hexagonal La2O3 [P-3m1], H_i-Sr_La pair, charge -1, spin 1/2, about Cs symmetry, nucleus: La with 7 O at 2.32 to 2.77 Å, 4.78 Å from the atom with the most spin, mean of 2 alike | r2SCAN on HSE06 geometries (remark: this charge is never the stable one; the isotropic part lacks core polarization) | isotropic part of the ¹³⁹La hyperfine tensor 29.7 MHz | lanthanum-139 axial hyperfine parameter b (with A∥ = a + 2b) 4.32 MHz
monoclinic HfO2 [P2_1/c], W_Hf-La_Hf pair, charge +2, spin 1/2, about C1 symmetry, nucleus: La with 7 O at 2.30 to 2.42 Å, part of the defect, 4.38 Å from the atom with the most spin | HSE06 (remark: the isotropic part lacks core polarization) | isotropic part of the ¹³⁹La hyperfine tensor 113 MHz | lanthanum-139 axial hyperfine parameter b (with A∥ = a + 2b) 35.7 MHz